DFT results

When the (001) surface of DyPdIn5 (P4/mmm) is calculated with r²SCAN, the surface energy is 0.9 J/m².

We ran r²SCAN on the (011) facet of MgFeIr (Imma) and found that its surface energy is 1.9 J/m².

When the (110) facet of W24Mo7Sn (Fm-3m) is calculated with r²SCAN, the surface energy is 3.2 J/m².

We ran r²SCAN on the (20-21) facet of La3Pd2Cu3 (P-62m) and found that its surface energy is 0.9 J/m².

When the (02-21) facet of Sr3Ga2O6 (R-3c) is calculated with r²SCAN, the surface energy is 1.0 J/m².

When the (100) facet of Bi24RuTe23Se24 (Cm) is calculated with r2SCAN+rVV10, the surface energy is 0.3 J/m².

We ran r²SCAN on the (100) surface of BaCaGe (Pnma) and found that its surface energy is 0.6 J/m².

We ran r2SCAN+rVV10 on the (20-21) facet of Sc3Tc (P6_3/mmc) and found that its surface energy is 1.4 J/m².

We ran r²SCAN on the (111) facet of Ti(CO3)2 (Pa-3) and found that its surface energy is 0.7 J/m².

We ran DFT-LDA on the (061) facet of HoGeSi (Cmcm) and found that its surface energy is 1.1 J/m².

We ran r²SCAN on the (101) facet of Zr2Fe (I4/mcm) and found that its surface energy is 1.8 J/m².

We ran r²SCAN on the (001) facet of Sc3CoC4 (Immm) and found that its surface energy is 2.0 J/m².

When the (010) surface of Pr3BiO4Br4 (Pmm2) is calculated with r²SCAN (remark: perhaps lowered by a distortion), the surface energy is 0.7 J/m².

We ran r2SCAN+rVV10 on the (001) facet of tetragonal BaWO4 and found that its surface energy is 0.6 J/m².

We ran r²SCAN on the (0001) surface of Ru7B3 (P63mc) and found that its surface energy is 2.7 J/m².

When the (112) facet of Sr5Ge3 (I4/mcm) is calculated with r2SCAN+rVV10, the surface energy is 0.7 J/m².